Ta2TiNb12 (I4/m), -0.75% uniaxial strain along [001] by HSE06 -> calculated bandgap 0.00 eV
MgZnSSe (No. 186) by SCAN -> calculated bandgap 2.53 eV
Hf5In11 (No. 99), constrained to the Ti5In11 lattice by r²SCAN -> calculated bandgap 0.00 eV
Rh4Co5Ni (P-6m2), +3% uniaxial strain along [11-20] by r²SCAN -> calculated bandgap 0.00 eV
Ti5Al4 (No. 193) by HSE06 -> calculated bandgap 0.00 eV
BAl3P2As2 (Cmm2) by LDA -> calculated bandgap 0.69 eV
mercury selenide (HgSe) (No. 136) by PBEsol -> calculated bandgap 0.00 eV [experiment: HgSe (F-43m): band gap = 0.0 eV (zero-gap material)]
Y2IrCo3 (R-3m) by PBEsol (remark: doubtful: it relaxed to a cell whose proportions differ from the given one's by over 8%) -> calculated bandgap 0.00 eV